Calculated properties

Crystal	Symmetry	Functional	Remark	Result
BaGeO3	P212121	vdW-DF-cx	doubtful: it includes the strain energy of another functional's geometry	ΔEf -2.45 eV/atom
AsGa3P2	Cm	r2SCAN meta-GGA	-	unit-cell edge length a 12.95 Å; unit cell dimension b 3.904 Å; c 11.05 Å